[HSE06 hybrid DFT] monoclinic ZrO2 [P21/c], F on O's site next to Ti on Zr's site, charge 0, spin 1/2, on the O site with 3 Zr at a mean 2.09 Å, about C1 symmetry, nucleus: Zr with 7 O at 2.07 to 2.26 Å, 3.41 Å from the atom with the most spin (remark: hardly checked against measurements for such a metal; the isotropic part is numerically unsure by about 3 MHz; the isotropic part lacks core polarization): isotropic component of the ⁹¹Zr hyperfine tensor = -3.85 MHz